Simulation summary

PBE+D3(BJ) run on ordered W₀.₅Mo₀.₅S₂ (P3̄m1, trigonal), neutral v_W center, relative to the pure elements, supercell of 48 atoms finished: formation energy = 6.43 eV
r²SCAN run on KSnAs (P63mc), neutral Li interstitial, 24-atom cell, from the pure elements finished: formation energy = 0.60 eV
DFT-LDA run on ordered Ge₂.₅Si₀.₅N₄ (Pm, monoclinic), neutral v_N center (site 1 of 8), relative to the pure elements, supercell of 28 atoms (remark: doubtful: it includes the strain energy of another functional's geometry) finished: formation energy = 3.12 eV
PET-OMAD-S (machine-learned potential) run on cubic Ag₂O, neutral v_Ag center, Ag-rich environment, 48 atoms per supercell finished: formation energy = 0.29 eV
DFT-LDA run on Si₃H, neutral v_H center in a sheet, Si-rich environment, 32 atoms per supercell (remark: doubtful) finished: formation energy = 1.48 eV
GGA-PBEsol run on ordered NaCl₀.₈Br₀.₂ (R3̄m, rhombohedral), neutral v_Cl center (site 1 of 2), relative to the pure elements, supercell of 30 atoms finished: formation energy = 4.47 eV
PBE+D3(BJ) run on TaMoSSe₃ (P3m1, trigonal), neutral v_Ta center, relative to the pure elements, supercell of 24 atoms finished: formation energy = 3.77 eV
r²SCAN run on GaB₂As₃ (P3m1, trigonal), neutral Cuᵢ center, relative to the pure elements, supercell of 24 atoms (remark: doubtful: it includes the strain energy of another functional's geometry) finished: formation energy = 3.10 eV